DFT results

Q: What does DFT-PBEsol give for Ti₄AuC₂Sb (space group P6̄m2, #187) (remark: without LO-TO splitting)?
A: The highest optical phonon frequency at Γ is 618 1/cm.